DFT results

* Ga$_{3}$InZn$_{4}$Ca$_{2}$ (space group P$\bar{4}$m2, tetragonal), neutral missing zinc atom (VZn) (site 3 of 3), 30 atoms per supercell, pure elements as reference: HSE06 (remark: doubtful: it includes the strain energy of another functional's geometry) ΔE$_{f}$ 0.7 eV
* P (space group P-3m1), sheet, 1 layer: HSE06+D3(BJ) E$_{vac}$ − E$_{VBM}$ 6.7 eV
* MnCr$_{3}$O$_{8}$ (space group Cm, monoclinic): HSE06 largest atomic spin magnetic moment 2.716 μ_B
* AuMn$_{2}$Zr$_{3}$ (space group P4/mmm, tetragonal): SevenNet-l3i5 (machine-learned potential) lowest zone-centre optic mode frequency (negative when imaginary) 47.30 cm^-1
* Al$_{2}$GaP$_{3}$ (space group P31m, trigonal): HSE06 calculated E$_{g}$ (direct) 2.736 eV
* BiSbSeTe$_{2}$ (space group R$\bar{3}$m, rhombohedral), 2D sheet, layer count 1: r2SCAN+D4 (remark: doubtful) E$_{vac}$ − E$_{CBM}$ 4.3 eV
* Cu$_{3}$NiPt$_{2}$ (100) (space group C2/m, monoclinic), 7.8 Å thick: HSE12s (remark: doubtful: it includes the strain energy of another functional's geometry) surface energy per unit area 1.7 J/m2
* Cu$_{4}$AgLa$_{2}$Ge$_{3}$ (space group P$\bar{4}$m2, tetragonal), zinc replacing germanium (ZnGe) (4-fold site), 1/12 substitution: HSEsol density of states within about 0.4 eV of the Fermi energy 0.297 states/eV per atom
* InAu$_{2}$Ba (space group R$\bar{3}$m, rhombohedral), neutral indium self-interstitial (In$_\text{i}$), 32-atom host supercell: r2SCAN maximum change in position of a host atom 1.474 Å
* Ga$_{3}$NiRh$_{2}$ (space group P4/mmm, tetragonal): vdW-DF2 density of states within about 0.4 eV of the Fermi energy 0.458 states/eV per atom
* Ni2SiO4 (space group Fd-3m), Be substituting for Ni, 12.5% Be: PBEsol net magnetic moment of the simulation cell (spin only) 14 μ_B, largest atomic spin magnetic moment 1.573 μ_B
* AuYSi (11$\bar{2}$0) (space group P$\bar{6}$m2, hexagonal), 8.5 Å thick: r2SCAN density of states within about 0.2 eV of the Fermi energy 0.433 states/eV per atom
* HgFr$_{2}$F$_{2}$Cl$_{2}$ (space group I4/mmm, tetragonal): HISS CBM effective mass 0.48 mₑ
* Rh$_{4}$TiMg$_{3}$ (space group P4/mmm, tetragonal), neutral titanium-on-magnesium antisite defect (TiMg) (site 2 of 3), 32-atom host supercell: r2SCAN density of states within about 0.4 eV of the Fermi energy 0.337 states/eV per atom
* GaRuY (space group P$\bar{6}$m2, hexagonal), neutral missing yttrium atom (VY), 36-atom host supercell: HISS density of states within about 0.4 eV of the Fermi energy 0.461 states/eV per atom
* W$_{2}$NbTiN$_{4}$ (space group Amm2, orthorhombic): PBEsol density of states within about 0.4 eV of the Fermi energy 0.276 states/eV per atom
* CuAgCa$_{4}$N$_{2}$ (110) (space group Amm2, orthorhombic), 7.1 Å thick: HISS calculated VBM–CBM gap 0.0 eV
* Pt$_{2}$ScY (space group P2$_{1}$/m, monoclinic), cobalt replacing platinum (CoPt) (10-fold site), 1/16 substitution: r2SCAN unit cell dimension a 5.715 Å, b-axis lattice constant 4.531 Å, lattice parameter c 6.512 Å, average distance from the dopant site to its 10 nearest neighbors 2.872 Å, volumetric strain based on volume per atom -1.039 %
* SnAg$_{2}$RaSe$_{4}$ (space group I222, orthorhombic), neutral selenium-on-silver antisite defect (SeAg), 32 atoms per supercell, pure elements as reference: PET-MAD-S 1.6 (machine-learned potential) ΔE$_{f}$ 0.9 eV
* Cu4Zn3 (space group I4/mmm), Ga substituting for Zn (next to 6 Cu and 8 Zn), 1 in 15: r2SCAN ΔE$_{sub}$ 0.1 eV
* Au$_{2}$V$_{3}$ (space group I4/mmm, tetragonal), neutral missing gold atom (Va$_\text{Au}$), Au-rich environment, 25 atoms per supercell: PBEsol ΔE$_{f}$ 1.6 eV
* Cu$_{2}$CaSrAs$_{2}$ (11$\bar{2}$0) (space group P$\bar{3}$m1, trigonal), 6.3 Å thick: SevenNet-0 (machine-learned potential) surface energy per unit area 0.8 J/m2
* RuYPO (space group P4/nmm, tetragonal), neutral missing oxygen atom (VO), 32-atom host supercell: PBEsol+DMFT largest persistent d-electron local moment in the paramagnet 0.071 μ_B, largest unscreened (instantaneous) d-shell local moment 1.443 μ_B
* TaV2Ru (space group F-43m), (110) surface, 4.3 Å film: LDA E$_{vac}$ − E$_{F}$ 4.4 eV
* La2GeBr2 (space group P-3m1), As substituting for Ge, 1 in 7: rVV10 calculated max. energy gap near E$_{F}$ 0.358 eV, calculated E$_{gap}$ (HOMO-LUMO) 0.000 eV
* LaPdCuGa (space group R3m): WC density of states within about 0.2 eV of the Fermi energy 0.671 states/eV per atom, mean magnitude of the group velocity on the Fermi surface 4.295 10⁵ m/s
* TlLi$_{2}$I$_{3}$ (space group P$\bar{4}$m2, tetragonal): r2SCAN (remark: doubtful) hole effective mass m$_{h}$* harmonically averaged over directions 1.179 mₑ
* Ta6Ga5 (space group P63/mmc), neutral Ta vacancy (11-fold site), 44-atom cell, Ta-rich: PBEsol ΔE$_{f}$ 2.5 eV
* Ti5WCo4 (space group P4/mmm): SevenNet-l3i5 (machine-learned potential) lowest zone-centre optic mode frequency (negative when imaginary) 19.15 cm^-1
* WTi2IrO8 (space group Cmm2), neutral Ti vacancy (site 2 of 2), 24-atom cell, from the pure elements: SCAN+rVV10 (remark: doubtful: it includes the strain energy of another functional's geometry) ΔE$_{f}$ 8.8 eV
* SrCaGa2 (space group Amm2), (010) surface, 4.1 Å film: PET-MAD-S 1.6 (machine-learned potential) surface energy per unit area 0.7 J/m2
* BiAuPd$_{14}$ (space group P4/mmm, tetragonal), neutral missing palladium atom (VPd) (site 2 of 5), 32 atoms per supercell, pure elements as reference: r2SCAN ΔE$_{f}$ 1.4 eV